Computed values

1. orthorhombic LiTlUS₃ [Cmcm]: r2SCAN shifted to the HSE06 gap calculated blueshift of the absorption onset from the bandgap 0.37 eV, optical absorption edge at 10 μm⁻¹ (direct transitions only) 3.12 eV, optical absorption coefficient for vertical transitions at a wavelength of 589 nm 0.00 per μm, maximum theoretical PV efficiency for a 0.5-micrometer-thick absorber (direct absorption only) 11.2 %
2. monoclinic Tl₂Ce₂MnSe₆ [C2/m]: r2SCAN+rVV10 shifted to the HSE06 gap calculated blueshift of the absorption onset from the bandgap 0.11 eV, optical absorption edge at 10 μm⁻¹ (direct transitions only) 1.35 eV, optical absorption coefficient for vertical transitions at a wavelength of 589 nm 12 per μm, maximum theoretical PV efficiency for a 0.5-micrometer-thick absorber (direct absorption only) 29.7 %
3. rhombohedral Ba₃AgNbS₆ [R-3c]: r2SCAN+rVV10 shifted to the HSE06 gap calculated blueshift of the absorption onset from the bandgap 0.17 eV, optical absorption edge at 10 μm⁻¹ (direct transitions only) 1.75 eV, optical absorption coefficient for vertical transitions at a wavelength of 589 nm 22 per μm, maximum theoretical PV efficiency for a 0.5-micrometer-thick absorber (direct absorption only) 26.9 %
4. monoclinic Tl₃In₂Br₅ [C2/m]: r2SCAN+rVV10 shifted to the HSE06 gap calculated blueshift of the absorption onset from the bandgap 0.04 eV, optical absorption edge at 10 μm⁻¹ (direct transitions only) 3.10 eV, optical absorption coefficient for vertical transitions at a wavelength of 589 nm 0.00 per μm, maximum theoretical PV efficiency for a 0.5-micrometer-thick absorber (direct absorption only) 18.8 %
5. orthorhombic Ag₂CuBrCl₂ [Cmc2₁]: r2SCAN+rVV10 shifted to the HSE06 gap calculated blueshift of the absorption onset from the bandgap 0.14 eV, optical absorption edge at 10 μm⁻¹ (direct transitions only) 3.38 eV, optical absorption coefficient for vertical transitions at a wavelength of 589 nm 0.00 per μm, maximum theoretical PV efficiency for a 0.5-micrometer-thick absorber (direct absorption only) 12.3 %
6. trigonal TlMgTeI [P3m1]: r2SCAN shifted to the HSE06 gap + SOC calculated blueshift of the absorption onset from the bandgap 0.63 eV, optical absorption edge at 10 μm⁻¹ (direct transitions only) 2.97 eV, optical absorption coefficient for vertical transitions at a wavelength of 589 nm 0.00 per μm, maximum theoretical PV efficiency for a 0.5-micrometer-thick absorber (direct absorption only) 7.5 %
7. monoclinic CsPbPuS₃ [P2₁/m]: r2SCAN+rVV10 shifted to the HSE06 gap calculated blueshift of the absorption onset from the bandgap 0.30 eV, optical absorption edge at 10 μm⁻¹ (direct transitions only) 3.39 eV, optical absorption coefficient for vertical transitions at a wavelength of 589 nm 0.058 per μm, maximum theoretical PV efficiency for a 0.5-micrometer-thick absorber (direct absorption only) 15.4 %
8. tetragonal Rb₂PbI₂Br₂ [I4/mmm]: r2SCAN+rVV10 shifted to the HSE06 gap calculated blueshift of the absorption onset from the bandgap 0.00 eV, optical absorption edge at 10 μm⁻¹ (direct transitions only) 3.54 eV, optical absorption coefficient for vertical transitions at a wavelength of 589 nm 0.00 per μm, maximum theoretical PV efficiency for a 0.5-micrometer-thick absorber (direct absorption only) 9.8 %
9. Bi2NiAlO6 [R3]: r2SCAN+U shifted to the HSE06 gap calculated blueshift of the absorption onset from the bandgap 0.29 eV, optical absorption edge at 10 μm⁻¹ (direct transitions only) 1.30 eV, optical absorption coefficient for vertical transitions at a wavelength of 589 nm 31 per μm, maximum theoretical PV efficiency for a 0.5-micrometer-thick absorber (direct absorption only) 23.3 %
10. trigonal AlTe (aluminum monotelluride) [P-3m1]: r2SCAN+rVV10 shifted to the HSE06 gap calculated blueshift of the absorption onset from the bandgap 1.02 eV, optical absorption edge at 10 μm⁻¹ (direct transitions only) 3.17 eV, optical absorption coefficient for vertical transitions at a wavelength of 589 nm 0.00 per μm, maximum theoretical PV efficiency for a 0.5-micrometer-thick absorber (direct absorption only) 7.8 %
11. triclinic Ti₆CCl₁₂ [P1]: r2SCAN+U shifted to the HSE06 gap calculated blueshift of the absorption onset from the bandgap 0.03 eV, optical absorption edge at 10 μm⁻¹ (direct transitions only) 2.28 eV, optical absorption coefficient for vertical transitions at a wavelength of 589 nm 2.8 per μm, maximum theoretical PV efficiency for a 0.5-micrometer-thick absorber (direct absorption only) 21.5 %
12. α-tellurium monoiodide [P-1]: r2SCAN+rVV10 shifted to the HSE06 gap calculated blueshift of the absorption onset from the bandgap 0.43 eV, optical absorption edge at 10 μm⁻¹ (direct transitions only) 2.12 eV, optical absorption coefficient for vertical transitions at a wavelength of 589 nm 9.7 per μm, maximum theoretical PV efficiency for a 0.5-micrometer-thick absorber (direct absorption only) 19.8 %